crystal; space group; system; functional; CBM effective mass [m_e]
In₂SeS; Imm2; free-standing 2D crystal, 2L; r²SCAN+D3(BJ); 0.20